barium hexafluoropalladate (Fm-3m) was studied in DFT-HSE06 (remark: doubtful), where its electron band mass equals 1.23 m_e. NiMgSb (F-43m) (constrained to the InNiSb lattice) was studied in DFT-r2SCAN, where its average nearest-neighbour interatomic distance equals 2.692 Å and its average distance from the Mg site to its 4 nearest neighbors equals 2.692 Å. In the lab, SrMoO4 (I41/a) shows a static permittivity of 9.49 (ceramic, microwave frequency). tetragonal strontium molybdate was studied in DFT-r2SCAN, where its static dielectric constant ε_0 equals 9.2. Within DFT-PBEsol, AgLiPd₂Zr₂ (Amm2) (remark: without LO-TO splitting) is found to have an ω_max(Γ) of 455 cm^-1. Within r2SCAN+D4, AlBiF₆ (R-3) (remark: doubtful) is found to have a hole eff. mass (directional harmonic avg.) of 4.977 m_e. Within DFT-PBEsol, Zn₄Sr₃BaO₈ (Pm) is found to have an ε_∞ (isotropic average) of 4.384 and a static refractive index n(0) averaged over directions of 2.094. MoNaCl₆ (R-3) (uniaxial [0001] strain of +1%) was studied in PET-OMat-S (machine-learned potential), where its minimum optical phonon frequency ω_min at the Γ point (imaginary modes negative) equals 50.33 cm^-1. Within SCAN+rVV10, Ga₂In₂As₃P (C2) is found to have a V/N of 24.5 Å³ per atom. Within r2SCAN+rVV10, ZnNa₂SiTe₄ (I-4) is found to have an electron band mass of 1.13 m_e. Be2SeTe (I-42d) (+1.5% biaxial strain in the (100) plane) was studied in DFT-HSE06, where its calculated energy band gap equals 2.87 eV. Within SG4, KRb₂CsF₄ (Imm2) is found to have a calculated minimum direct band gap of 5.090 eV. GaMgLiO₃ (Imm2) was studied in PET-OMat-S (machine-learned potential), where its minimum optical phonon frequency ω_min at the Γ point (imaginary modes negative) equals 206.1 cm^-1, its orientation-averaged phonon thermal conductivity at 300 K equals 10.17 W m⁻¹ K⁻¹ and its average lattice thermal conductivity of the isotopically pure crystal at 300 K equals 10.25 W m⁻¹ K⁻¹. GaAlIn₂B₂N₆ (P1) (P = 4.5 GPa) was studied in GLLB-SC, where its calculated energy band gap equals 3.12 eV. Within Tersoff (force field), Ge₃Si (P-4m2) (P = 4 GPa) is found to have a V/N of 21.0 Å³ per atom. Within DFT-HSE06, Ca2MoO5 (C2) is found to have a cell length a of 10.46 Å, a b of 4.361 Å, a c-axis lattice parameter of 6.427 Å, a volumetric mass density of 3.518 g cm⁻³, an average nearest-neighbour interatomic distance of 1.941 Å and a β (conventional cell) of 124.5 °. Within DFT-HSE06, SrPb2SnO (P4/mmm) (remark: without LO-TO splitting) is found to have an ω_max(Γ) of 329 cm^-1. Within DFT-HSE06, Pt2PdCu3 (P4/mmm) is found to have a calculated energy band gap of 0.00 eV. Experiment gives Ni3B (orthorhombic, Pnma) a formation enthalpy of -88.9 kJ/mol (298 K). trinickel boride (R-3c) was studied in SevenNet-l3i5 (machine-learned potential), where its ΔE_f equals -0.16 eV/atom. SnRb₂H₆ (Fm-3m) was studied in r2SCAN+SOC, where its hole eff. mass (directional harmonic avg.) equals 1.089 m_e. Within DFT-HSE06, InCuHf (P6₃/mmc) (remark: doubtful: it includes the strain energy of another functional's geometry) is found to have a ΔE_f of -0.18 eV/atom. Within optPBE-vdW, Pt₃SSe₅ (P3m1) is found to have a N(E) within ~0.2 eV of E_F of 0.119 states/eV per atom. PbNa₂I₄ (Cmmm) was studied in PET-OMat-S (machine-learned potential), where its minimum optical phonon frequency ω_min at the Γ point (imaginary modes negative) equals 32.41 cm^-1. Within BEEF-vdW, SiGe (Iba2) is found to have a ΔE_f of 0.20 eV/atom. Experiment gives MoB (Cmcm) a band gap of 0 eV (β, metallic, no gap). Within optB88-vdW, β-molybdenum monoboride (Cmcm) is found to have a calculated energy band gap of 0.00 eV. Ta2PtPd (Cmmm) was studied in PET-MAD-S 1.6 (machine-learned potential), where its V/N equals 16.1 Å³ per atom. Within TASK, ZnPb₂MgTe₄ (R3m) is found to have an electron band mass of 0.63 m_e. Cs₅HBr₄ (I4/m) was studied in DFT-r2SCAN, where its volumetric mass density equals 3.532 g cm⁻³, its average nearest-neighbour interatomic distance equals 3.463 Å, its cell length a equals 11.32 Å, its c-axis lattice parameter equals 7.230 Å and its average distance from Cs to its 6 nearest neighbors equals 3.596 Å. In2Ga3As4Sb (I-4m2) was studied in PET-MAD-S 1.6 (machine-learned potential), where its minimum optical phonon frequency ω_min at the Γ point (imaginary modes negative) equals 35.72 cm^-1, its orientation-averaged phonon thermal conductivity at 300 K equals 10.15 W m⁻¹ K⁻¹, its in-plane (⊥ c) lattice thermal conductivity at 300 K equals 12.41 W m⁻¹ K⁻¹ and its average lattice thermal conductivity of the isotopically pure crystal at 300 K equals 10.26 W m⁻¹ K⁻¹. Within HSEsol, In4N2PAs (I-4) is found to have a calculated minimum direct band gap of 0.415 eV. Within DFT-PBEsol, VTa₂Si₂ (P4/mbm) is found to have a N(E) within ~0.2 eV of E_F of 0.714 states/eV per atom, a G_VRH of 130.6 GPa, a Hill-averaged Young's modulus of 326.6 GPa, an elastic stiffness constant C11 of 374.7 GPa, an elastic stiffness constant C12 of 129.7 GPa and an elastic stiffness constant C13 of 157.7 GPa. PtAu (R-3m) (on the lattice of PtPd) was studied in DFT-r2SCAN, where its N(E) within ~0.2 eV of E_F equals 0.523 states/eV per atom and its avg. Fermi velocity v_F equals 7.158 10⁵ m/s. Within DFT-HSE06, Bi₂CdSr₂ (Cmc2₁) is found to have a calculated energy band gap of 0.46 eV.